Simulation summary

[DFT-LDA] Nb₂WS₄Se₂ in P3m1, No. 156 (remark: doubtful: it includes the strain energy of another functional's geometry): enthalpy of formation = -1.02 eV per atom
[DFT-LDA] CsKNa2Mg4P4 in I4mm (remark: doubtful: it includes the strain energy of another functional's geometry): enthalpy of formation = -0.63 eV per atom
[PET-OMAD-S (machine-learned potential)] ScGaB₂N₄ in I-4m2, No. 119 (remark: doubtful: it relaxed to a cell whose proportions differ from the given one's by over 8%): enthalpy of formation = -0.38 eV per atom
[PET-MAD-S 1.6+D3(BJ) (machine-learned potential)] In2Al5P6As in R3m: enthalpy of formation = -0.58 eV per atom
[rVV10] TiP4 in Cmmm: enthalpy of formation = -0.30 eV per atom
[hybrid DFT (HSE06)] Ni₆Ru₄Co₃Fe in Pm, No. 6 (remark: doubtful: the cell isn't fully relaxed): enthalpy of formation = 0.01 eV per atom
[DFT (r2SCAN)] Fe₃V in I4/mmm, No. 139 (remark: doubtful): enthalpy of formation = -0.02 eV per atom
[PET-OMat-S (machine-learned potential)] Nb₂Zr₃Se₁₀ in C2/m, No. 12 (remark: doubtful: it includes the strain energy of another functional's geometry): enthalpy of formation = -1.11 eV per atom
[DFT (PBEsol)] TiHfC in R3m, No. 160: enthalpy of formation = -0.71 eV per atom
[PET-OMat-S (machine-learned potential)] Ag₇Ni₃ in C2/m, No. 12: enthalpy of formation = 0.19 eV per atom
[DFT (r2SCAN)] Ti5TaCo6 in Cmmm: enthalpy of formation = -0.39 eV per atom
[SOGGA] Pt₂Cr in Immm, No. 71 (remark: not the ground state; doubtful): enthalpy of formation = -0.21 eV per atom
[SOGGA] Zn₃Ga₂RuSc₃ in P-62m, No. 189: enthalpy of formation = -0.42 eV per atom
[WC] Pb₂SSe, 2D form (remark: doubtful: it includes the strain energy of another functional's geometry): enthalpy of formation = -0.44 eV per atom
[DFT (PBEsol)] NiPtPdCu in F-43m: enthalpy of formation = -0.03 eV per atom
[mBEEF] NiPd₇ in Fm-3m, No. 225, spins ferromagnetic (remark: doubtful: it includes the strain energy of another functional's geometry): enthalpy of formation = 0.00 eV per atom
[hybrid DFT (HSE06)] SbGaO₂S in P4mm, No. 99: enthalpy of formation = -1.18 eV per atom
[hybrid DFT (HSE06)] SnSc₄AsTe₂ in P2/m, No. 10: enthalpy of formation = -1.26 eV per atom
[MACE-MPA-0 (machine-learned potential)] CoPt12Rh3 in P4/mmm: enthalpy of formation = -0.02 eV per atom
[DFT (PBEsol)] Cu3NbSe3Te in R3m: enthalpy of formation = -0.43 eV per atom
[TM] WS3 in Pm-3m: enthalpy of formation = 0.05 eV per atom
[hybrid DFT (HSE06)] Cs2KRhF6 in Fm-3m: enthalpy of formation = -2.58 eV per atom
[PET-MAD-S 1.6 (machine-learned potential)] Zn₄CuBa₅ in P4/mmm, No. 123: enthalpy of formation = -0.14 eV per atom
[optB88-vdW] PbCuAu₂Te₄ in I-42m, No. 121 (remark: doubtful: it includes the strain energy of another functional's geometry): enthalpy of formation = -0.04 eV per atom